r²SCAN with HSE06 band edges run on Pb₃Ti on a-Al₂O₃ (remark: a learned potential made the glass; doubtful) finished: hole barrier height = 4.442 eV
r²SCAN with HSE06 band edges run on crystalline Ir₃Nb on a-ZrO₂, with 4.5 O/nm² at the interface (remark: a learned potential made the glass; doubtful) finished: hole barrier height = 3.037 eV
r²SCAN with hybrid band edges run on a-B₀.₉Dy₀.₁O₁.₅ deposited on 4H-SiC (remark: a learned potential made the glass; 4f levels left out) finished: hole tunneling barrier = 2.999 eV
r²SCAN with HSE06 band edges run on largely disordered BaIr on amorphous Al2O3 with 4.5 O/nm² between them (remark: a learned potential made the glass; doubtful) finished: hole barrier height = 5.029 eV